First-principles data

| formula | symmetry | case | functional | remark | maximum zone-center phonon frequency (no LO-TO splitting) [1/cm] |
|---|---|---|---|---|---|
| RuK2O2F | P-3m1 | - | PET-OMat-S (machine-learned potential) | without LO-TO splitting | 429 |
| ZnLa3N3 | P4/mmm | - | GGA-PBEsol | without LO-TO splitting | 563 |
| WY6O12 | R-3 | - | r²SCAN | without LO-TO splitting | 797 |
| AgCuLa2Cd2P4 | Cm | at the lattice parameters of Mg2La2CuAgP4 | r²SCAN | without LO-TO splitting | 319 |
| ReRbCl6 | R-3 | under biaxial strain of -1% in the (10-10) plane | r²SCAN | without LO-TO splitting | 373 |
| ZnPtBa | P6_3/mmc | uniaxial strain ε = +2% along [11-20] | PET-OMat-S (machine-learned potential) | without LO-TO splitting | 161 |
| AlPdCaSi2 | I-4m2 | under biaxial strain of +2.4% in the (100) plane | SevenNet-l3i5 (machine-learned potential) | without LO-TO splitting | 383 |
| Ag2Zn | I4/mmm | -1.2% biaxial strain in the (100) plane | MACE-MPA-0 (machine-learned potential) | without LO-TO splitting | 153 |